Calculated properties

Task: estimate the LAK on r2SCAN geometries result for an O atom (bonded to 1 Ga and 3 Zn; 3.73 Å from the defect) at an O vacancy (charge 0; the missing O was bonded to 2 In and 1 Ga; nearest metals Ga at 1.2 Å, In at 1.8 Å, In at 2.6 Å, Ga at 3.3 Å and Zn at 3.6 Å) in low-density non-crystalline InGaZnO<sub>4</sub> (mass density 5.53 g/cm³) (remark: such values missed their lab check; a learned potential made the glass).
Answer: quadrupole coupling C_Q of ¹⁷O 2.44 MHz

Task: estimate the ωB97M-V/SMD//B3LYP-D4 with no outer waters result for the aqueous equilibrium [TiO(H2O)5]²⁺ + C2H8O7P2 ⇌ [Ti(C2H7O7P2)(OH)(H2O)3]²⁺ + 2 H2O (ligand, in any protonation state: 1-hydroxyethane-1,1-diphosphonate) (remark: not checked against measurements, and ωB97M-V/SMD's mean absolute error on binding constants is 8.1 log units).
Answer: log10 of the equilibrium constant at 25 °C 3.9 and standard Gibbs energy of reaction at 25 °C -22.2 kJ/mol

Q: What does LAK on r2SCAN geometries give for a Zn atom (bonded to 4 O at 1.91 to 2.10 Å) in a-InGaZnO (In:Ga:Zn = 4:2:3) (pristine, quenched model 3) (remark: such values missed their lab check; a learned potential made the glass)?
A: The quadrupole coupling C_Q of ⁶⁷Zn is -25.3 MHz.

Task: estimate the LC-ωPBE-D3(BJ)/SMD//B3LYP-D4 result for Si–C bond cleavage in the SiC or SiCO cluster model SiF<sub>3</sub>-CH(SiH<sub>3</sub>)<sub>2</sub> by F⁻ in aqueous solution (3 added explicit waters, c(etchant) = 1 mol/L, along the associative path) (remark: this method missed its lab check).
Answer: Gibbs energy of the reactant complex relative to the separated reactants (25 °C) 36.5 kJ/mol, Gibbs energy of the first transition state relative to the separated reactants (Si-F forms and Si-O forms, 25 °C) 86.0 kJ/mol, Gibbs energy of the intermediate relative to the separated reactants (adduct, 25 °C) 9.1 kJ/mol, Gibbs energy of the second transition state relative to the separated reactants (Si-C breaks and H transfer, 25 °C) 111.7 kJ/mol and Gibbs energy of the product complex relative to the separated reactants (25 °C) -86.4 kJ/mol

Q: What does LDA give for Ti/C co-substituted zinc-blende AlN with cation-site Ti and anion-site C fractions of 4.17% and 4.17% respectively (fully relaxed Al<sub>46</sub>Ti<sub>2</sub>C<sub>2</sub>N<sub>46</sub> supercell, one special quasi-random structure) (remark: not checked against measurements)?
A: The energy relative to the wurtzite phase is 47.1 meV per formula unit.

Task: estimate the r2SCAN+rVV10 on rescaled rev-vdW-DF2 geometries result for a substitutional zinc impurity on a host site 4.5 Å below the stepped (211) face of rhodium (remark: the same calculation in rev-vdW-DF2 missed its lab check on pure metals; the slab may have a lower magnetic state).
Answer: substitution energy (Zn taken from solid Zn, Rh returned to solid Rh) -0.42 eV

Q: What does optB86b-vdW on r2SCAN geometries give for vacancy-mediated migration of Ru in Al<sub>3</sub>Sc (Pm-3m) (occupying the Al lattice site, associated with a missing Al atom) (remark: not checked against measurements; activation energies built on it missed their lab check)?
A: The migration barrier (in all three dimensions) is 1.91 eV and the top of the highest hop in which the guest moves (above the lowest guest-vacancy pair) is 1.91 eV.

Q: What does r2SCAN+rVV10//rev-vdW-DF2 give for the reaction of adsorbed cyclo[C(CC)CHCH(O)CHCHCH] with adsorbed O to adsorbed cyclo[C(CC)CCH(O)CHCHCH] and OH on Mo(111) (remark: the same calculation in rev-vdW-DF2 missed its lab check)?
A: The activation barrier from the separately adsorbed reactants is 1.68 eV.

Q: What does PBEsol give for the band of the umbrella of SiH3 bonded to Si (one mode per cell) at the reacting site after the step Si2H6(g) → Si2H5* + H* (at two bonded surface atoms (bare Ge and bare Ge)) on otherwise hydrogen-terminated Si(110) surface (1.3 nm² surface cell) (remark: not checked against measurements; the product may have lower forms; rough, from few k-points)?
A: The infrared intensity (per cell, summed over both in-plane directions) is 300 km/mol.

Task: estimate the PBEsol ΔSCF on r2SCAN+rVV10 geometries result for a surface Zn atom (bonded to 4 O; 1.2 Å below the adsorbate-free surface's top heavy atom; one of 3 alike) beside reacted AlMe2Cl (split into C2H6Al (on O) and Cl (on Zn)) on hydroxylated (0001) slab of wurtzite ZnO (bridging OH: 5.6 nm⁻²) (θ = 0.92 nm⁻²) (remark: its lab check passed, but had no case like this; the slab has an unscreened polarization field; the slab's own field lowers the top's lines by roughly 0.2 eV against the substrate's; other products may be lower).
Answer: core-level Zn 2p3/2 binding-energy shift (relative to the substrate's own line) 0.39 eV

Q: What does r2SCAN give for a Zn atom (bonded to 4 O; 3.78 Å from the defect) at an O vacancy holding one H (charge +1; as H on metal; the missing O was bonded to 1 In, 1 Ga and 2 Zn; nearest metals Zn at 2.0 Å, Zn at 2.0 Å, In at 2.2 Å, Ga at 2.5 Å and Zn at 3.4 Å) in a-InGaZnO (In:Ga:Zn = 1:1:2) (remark: not checked against measurements; a learned potential made the glass; without the cell's charged background, about 0.2 eV higher per unit of positive charge; with the core hole its sign may differ)?
A: The initial-state Zn 1s binding-energy shift (relative to its element's mean in the defect-free film) is -0.15 eV and the initial-state Zn 1s binding-energy shift (relative to the same atom without the defect) is 0.06 eV.

Task: estimate the r2SCAN ΔSCF on r2SCAN+rVV10 geometries result for a C atom (in C6H16NSi; bonded to 3 H and C; one of 2 alike) of the adsorbed product of the step O-H* + SiMe3(NEt2) → O-SiMe2(NEt2)* + CH4 on a-SiO<sub>2</sub> (4.1 OH/nm²) (θ = 0.69 nm⁻²) (remark: not checked against measurements; one small patch, and a learned potential made the glass; the surface is metastable, as it has a lower form; the product may have lower forms).
Answer: core-level C 1s binding-energy shift (relative to C bonded to 3 H and C in gaseous SiMe3(NEt2)) -0.16 eV, initial-state part of the C 1s shift (relative to C bonded to 3 H and C in gaseous SiMe3(NEt2)) 0.57 eV and final-state (screening) part of the C 1s shift (relative to C bonded to 3 H and C in gaseous SiMe3(NEt2)) -0.73 eV